formula, case, method, net electric dipole at a pair distance of 2 Å [D]
S + Rh system (two neutral atoms in free space), "sign convention: + for a positive Rh end, state: lowest found", scalar-relativistic r2SCAN, 2.96